Calculations on neutral interstitial O (O_i) in rutile-type iridium(IV) oxide (24-atom cell, O-rich) with PBE yield a defect formation energy of 3.49 eV. With PBEsol, we obtain for NiRuSi4 (P4/mmm) a density of 5.405 g/cm^3, a mean nearest-neighbour distance of 2.357 Å, a mean separation ⟨d⟩ between nickel and its 8 closest neighbors of 2.342 Å and a mean separation ⟨d⟩ between ruthenium and its 8 closest neighbors of 2.433 Å. With r2SCAN+SOC, we obtain for WNbCN (11-20) (P3m1) (5.8 Å film) (remark: doubtful: it includes the strain energy of another functional's geometry) a γ_surf of 3.42 J/m². With PBE, we obtain for S substituting for P in Ga4PN3 (P-43m) (1 in 4) (remark: doubtful: it includes the strain energy of another functional's geometry) a ΔE_sub of -0.96 eV.